Calculated properties

crystal  space group  theory  result
BaFeP2Rh  I-4m2, no. 119  HSE06  elastic modulus C33 131.9 GPa; elastic modulus C44 44.00 GPa; Voigt-Reuss-Hill Poisson ratio ν_VRH 0.241; longitudinal wave velocity of the polycrystalline aggregate 5.329 km s⁻¹; polycrystalline shear wave velocity 3.112 km s⁻¹; θ_D from elastic constants 387.9 K
Al2Mo5Rh  P-4m2, no. 115  PBEsol  elastic modulus C33 421.9 GPa; elastic modulus C44 83.72 GPa; Voigt-Reuss-Hill Poisson ratio ν_VRH 0.308; longitudinal wave velocity of the polycrystalline aggregate 6.456 km s⁻¹; polycrystalline shear wave velocity 3.401 km s⁻¹; θ_D from elastic constants 461.5 K
Ti4C2SSe  P-6m2  HSE06  elastic modulus C33 378.4 GPa; elastic modulus C44 161.9 GPa; Voigt-Reuss-Hill Poisson ratio ν_VRH 0.211; longitudinal wave velocity of the polycrystalline aggregate 8.327 km s⁻¹; polycrystalline shear wave velocity 5.039 km s⁻¹; θ_D from elastic constants 711.2 K
BaLa2Ag3  P4/mmm  PBEsol  elastic modulus C33 65.31 GPa; elastic modulus C44 19.64 GPa; isotropically averaged Drude plasma energy 4.328 eV; ħω_p,ab 4.662 eV; c-axis Drude plasma frequency 3.567 eV; direction-averaged ρλ 12.80 10⁻¹⁶ Ω m²
Ag2AlAu2  I4/mmm, no. 139  PBEsol  elastic modulus C33 138.5 GPa; elastic modulus C44 59.16 GPa; isotropically averaged Drude plasma energy 7.867 eV; ħω_p,ab 8.094 eV; c-axis Drude plasma frequency 7.392 eV; direction-averaged ρλ 9.938 10⁻¹⁶ Ω m²
MoSn2  I4/mcm, no. 140  HSE06  elastic modulus C33 289.1 GPa; elastic modulus C44 89.07 GPa; Voigt-Reuss-Hill Poisson ratio ν_VRH 0.213; longitudinal wave velocity of the polycrystalline aggregate 5.388 km s⁻¹; polycrystalline shear wave velocity 3.252 km s⁻¹; θ_D from elastic constants 391.4 K
ZnCN2  R-3m  PBEsol  elastic modulus C33 414.7 GPa; elastic modulus C44 10.18 GPa; Voigt-Reuss-Hill Poisson ratio ν_VRH 0.380
Al5Cr  P6_322, no. 182  r2SCAN  elastic modulus C33 285.7 GPa; elastic modulus C44 107.2 GPa; Voigt-Reuss-Hill Poisson ratio ν_VRH 0.191; longitudinal wave velocity of the polycrystalline aggregate 8.430 km s⁻¹; polycrystalline shear wave velocity 5.210 km s⁻¹; θ_D from elastic constants 704.7 K
In2GaP2Sb  P3m1  HSE06  elastic modulus C33 127.1 GPa; elastic modulus C44 29.34 GPa; Voigt-Reuss-Hill Poisson ratio ν_VRH 0.279; Vickers hardness (empirical model) 4.692 GPa; longitudinal wave velocity of the polycrystalline aggregate 4.512 km s⁻¹; polycrystalline shear wave velocity 2.497 km s⁻¹
Ir5PTi  P4/mmm, no. 123  HSE06  elastic modulus C33 569.7 GPa; elastic modulus C44 156.4 GPa; Voigt-Reuss-Hill Poisson ratio ν_VRH 0.271; longitudinal wave velocity of the polycrystalline aggregate 5.638 km s⁻¹; polycrystalline shear wave velocity 3.158 km s⁻¹; θ_D from elastic constants 432.7 K
Ag2KRbSe2  P4mm, no. 99  vdW-DF-C09  elastic modulus C33 50.13 GPa; elastic modulus C44 7.43 GPa; Voigt-Reuss-Hill Poisson ratio ν_VRH 0.338; longitudinal wave velocity of the polycrystalline aggregate 3.133 km s⁻¹; polycrystalline shear wave velocity 1.550 km s⁻¹; θ_D from elastic constants 175.3 K
PdV2  P4/nmm, no. 129  PBEsol  elastic modulus C33 251.3 GPa; elastic modulus C44 49.87 GPa; isotropically averaged Drude plasma energy 4.562 eV; ħω_p,ab 5.171 eV; c-axis Drude plasma frequency 2.992 eV; direction-averaged ρλ 9.096 10⁻¹⁶ Ω m²
Ta3Mn2  R-3m  HSE06  elastic modulus C33 364.2 GPa; elastic modulus C44 133.0 GPa; Voigt-Reuss-Hill Poisson ratio ν_VRH 0.281; longitudinal wave velocity of the polycrystalline aggregate 5.160 km s⁻¹; polycrystalline shear wave velocity 2.848 km s⁻¹; θ_D from elastic constants 382.1 K
Si2Ta2Ti  P4/mbm, no. 127  PBEsol  elastic modulus C33 335.1 GPa; elastic modulus C44 158.5 GPa; Voigt-Reuss-Hill Poisson ratio ν_VRH 0.228; longitudinal wave velocity of the polycrystalline aggregate 6.153 km s⁻¹; polycrystalline shear wave velocity 3.653 km s⁻¹; θ_D from elastic constants 486.6 K
TaSiSb  P4/nmm  PBEsol  elastic modulus C33 285.2 GPa; elastic modulus C44 107.4 GPa; isotropically averaged Drude plasma energy 2.593 eV; ħω_p,ab 2.594 eV; c-axis Drude plasma frequency 2.593 eV; direction-averaged ρλ 36.40 10⁻¹⁶ Ω m²
HfRh4SiZn2  P4/mmm, no. 123  HSE06  elastic modulus C33 277.6 GPa; elastic modulus C44 91.33 GPa; Voigt-Reuss-Hill Poisson ratio ν_VRH 0.326; longitudinal wave velocity of the polycrystalline aggregate 5.419 km s⁻¹; polycrystalline shear wave velocity 2.756 km s⁻¹; θ_D from elastic constants 382.5 K